{"compound": "Ru2Pt", "space_group": "C2/c", "method": "DFT-PBEsol", "remark": "doubtful", "intraband plasma frequency ωp (isotropic average) [eV]": 4.906, "orientation-averaged ρλ product [10⁻¹⁶ Ω m²]": 7.920}
{"compound": "Hf2SnSe6", "space_group": "P-3m1", "method": "rSCAN", "computed energy gap [eV]": 0.74}
{"compound": "Cs4Na2Li2TeSe3", "space_group": "Fmm2", "system": "at 4.5 GPa", "method": "DFT-HSE06", "computed energy gap [eV]": 3.10}
{"compound": "NaLi3Be2S4", "space_group": "Cm", "system": "at 8 GPa", "method": "DFT-r2SCAN", "lowest optical phonon frequency at Γ (imaginary shown as negative) [cm-1]": 155.9}
{"compound": "KSnS3", "space_group": "P-1", "method": "DFT-HSE06", "computed Eg^dir [eV]": 2.688}
{"compound": "RhIn2", "space_group": "Fm-3m", "method": "RPA@r²SCAN", "remark": "doubtful: it includes the strain energy of another functional's geometry", "ΔEf [eV per atom]": -0.34}
{"compound": "MoCu2Ag", "space_group": "P4/mmm", "method": "MS-B86bl", "density of states within about 0.2 eV of the Fermi energy [states/eV per atom]": 0.503, "average Fermi velocity [10⁵ m/s]": 5.290}
{"compound": "chalcopyrite CdGeP2", "method": "DFT-r2SCAN", "elastic constant C44 [GPa]": 52.93, "Poisson's ratio (Hill)": 0.276, "longitudinal acoustic velocity (polycrystalline average) [km s⁻¹]": 5.268, "transverse sound velocity vt of the polycrystalline aggregate [km s⁻¹]": 2.932, "θD from elastic constants [K]": 344.4, "observed": "Debye temperature 340 K (chalcopyrite)"}